Simulation summary

DFT-r2SCAN predicts that Co segregated to the coincidence interface between Ir(111) and Ti(0001) (most stable site, solute coverage 1 per 1.02 nm², surface-cell ratio 16:13, rotation angle 13.9°, Ti strain 2.7% and 2.7%) (remark: an idealized interface, with no sites tried inside the Ti; the interface's composition is only metastable; a lower structure may exist) has a shortest Co-Ir distance from the solute of 2.63 Å, a Bader charge of the Co solute of 0.57 e, a Hirshfeld magnetic moment of the Co solute of 1.89 μB and a Voronoi volume of the Co solute of 13.8 Å³.